With DFT (r2SCAN), we obtain for an O atom (bonded to 4 In; 3.58 Å from the defect) at interstitial H (charge -1; as a hydroxyl; nearest metals In at 2.6 Å, In at 2.6 Å, In at 2.6 Å, In at 2.7 Å and In at 3.4 Å) in amorphous indium gallium zinc oxide with an atomic ratio of In:Ga:Zn = 10:1:1 (remark: not checked against measurements; a learned potential made the glass; it may ionize in a larger cell; metals trap two of the electrons, and in HSE06 such forms are almost never as stable as charge +1; without the cell's charged background, about 0.2 eV higher per unit of positive charge; with the core hole its sign may differ) an initial-state contribution to the O 1s binding energy shift from the average over O atoms in the defect-free film of 0.93 eV and a defect-induced initial-state shift in the O 1s binding energy of the same atom of -0.29 eV. Calculations on an O atom (neighbours Ga at 1.92 Å (which has 3 O), Zn at 2.09 Å (4 O), In at 2.22 Å (4 O), In at 2.25 Å (5 O); 2.49 Å from the defect) at an O vacancy holding one H (charge +1; as H on metal; the missing O was bonded to 2 In and 1 Ga; nearest metals Ga at 1.7 Å, In at 2.0 Å, In at 2.4 Å, Ga at 3.3 Å and Zn at 3.8 Å) in a-InGaZnO4 at a low density of 4.75 g/cm³ with DFT (r2SCAN) (remark: not checked against measurements; a learned potential made the glass; without the cell's charged background, about 0.2 eV higher per unit of positive charge; with the core hole its sign may differ) yield an initial-state contribution to the O 1s binding energy shift from the average over O atoms in the defect-free film of 0.86 eV and a defect-induced initial-state shift in the O 1s binding energy of the same atom of 0.74 eV. Calculations on an O atom (bonded to 1 In and 2 Ga; to 1 In, 2 Ga and 1 Zn without the defect; 2.24 Å from the defect) at an O vacancy holding one H (charge -1; as H on metal; the missing O was bonded to 2 In, 1 Ga and 1 Zn; nearest metals In at 2.0 Å, Zn at 2.0 Å, Ga at 2.5 Å, In at 2.6 Å and Zn at 3.1 Å) in amorphous In-Ga-Zn oxide (In:Ga:Zn = 1:3:6) with DFT (r2SCAN) (remark: not checked against measurements; a learned potential made the glass; the structure isn't a minimum in HSE06; metals trap two of the electrons, and in HSE06 such forms are almost never as stable as charge +1; includes a lasting rearrangement of the glass; without the cell's charged background, about 0.2 eV higher per unit of positive charge; with the core hole its sign may differ) yield an initial-state contribution to the O 1s binding energy shift from the average over O atoms in the defect-free film of 0.11 eV and a defect-induced initial-state shift in the O 1s binding energy of the same atom of 0.22 eV. Calculations on an O atom (bonded to 1 In and 2 Ga; 2.81 Å from the defect) at interstitial H (charge -1; as H on metal; nearest metals In at 1.9 Å, In at 2.0 Å, Ga at 2.6 Å, Ga at 3.1 Å and In at 3.1 Å) in amorphous indium gallium zinc oxide with an atomic ratio of In:Ga:Zn = 2:2:1 with DFT (r2SCAN) (remark: not checked against measurements; a learned potential made the glass; usually not the lowest form at this charge; without the cell's charged background, about 0.2 eV higher per unit of positive charge; with the core hole its sign may differ) yield an initial-state contribution to the O 1s binding energy shift from the average over O atoms in the defect-free film of 0.57 eV and a defect-induced initial-state shift in the O 1s binding energy of the same atom of -0.13 eV. With DFT (r2SCAN), we obtain for an O atom (bonded to 1 In, 1 Ga and 1 Zn; 2.95 Å from the defect) (the higher in shift of 2 such) at an O vacancy holding one H (charge +1; as H on metal; the missing O was bonded to 2 In, 1 Ga and 1 Zn; nearest metals Ga at 1.7 Å, In at 2.1 Å, In at 2.6 Å, Zn at 2.6 Å and Ga at 3.7 Å) in amorphous indium gallium zinc oxide with an atomic ratio of In:Ga:Zn = 1:3:2 (remark: not checked against measurements; a learned potential made the glass; without the cell's charged background, about 0.2 eV higher per unit of positive charge; with the core hole its sign may differ) an initial-state contribution to the O 1s binding energy shift from the average over O atoms in the defect-free film of 0.15 eV and a defect-induced initial-state shift in the O 1s binding energy of the same atom of 0.14 eV. Calculations on an O atom (bonded to 1 In, 1 Ga and 2 Zn; 2.93 Å from the defect) at an O vacancy (charge +2; the missing O was bonded to 2 In and 1 Ga; nearest metals In at 2.3 Å, In at 2.3 Å, Ga at 2.4 Å, Zn at 2.6 Å and Zn at 3.4 Å) in amorphous In-Ga-Zn oxide (In:Ga:Zn = 4:2:3) with DFT (r2SCAN) (remark: not checked against measurements; a learned potential made the glass; without the cell's charged background, about 0.2 eV higher per unit of positive charge; with the core hole its sign may differ) yield an initial-state contribution to the O 1s binding energy shift from the average over O atoms in the defect-free film of 0.33 eV and a defect-induced initial-state shift in the O 1s binding energy of the same atom of 0.10 eV. Calculations on an O atom (bonded to 4 In; 3.36 Å from the defect) at interstitial H (charge +1; as a hydroxyl; nearest metals In at 2.5 Å, In at 2.6 Å, In at 2.7 Å, In at 2.8 Å and In at 3.0 Å) in In2O3 with an amorphous structure with DFT (r2SCAN) (remark: not checked against measurements; a learned potential made the glass; without the cell's charged background, about 0.2 eV higher per unit of positive charge; with the core hole its sign may differ) yield an initial-state contribution to the O 1s binding energy shift from the average over O atoms in the defect-free film of 0.17 eV and a defect-induced initial-state shift in the O 1s binding energy of the same atom of 0.12 eV. Calculations on an O atom (bonded to 2 In and 2 Ga; 3.33 Å from the defect) at an O vacancy (charge 0; the missing O was bonded to 2 In and 1 Zn; nearest metals In at 1.6 Å, In at 2.3 Å, Ga at 2.8 Å, Zn at 2.9 Å and Ga at 3.4 Å) in amorphous In-Ga-Zn oxide (In:Ga:Zn = 3:2:1) with DFT (r2SCAN) (remark: not checked against measurements; a learned potential made the glass; with the core hole its sign may differ) yield an initial-state contribution to the O 1s binding energy shift from the average over O atoms in the defect-free film of 0.29 eV and a defect-induced initial-state shift in the O 1s binding energy of the same atom of -0.06 eV.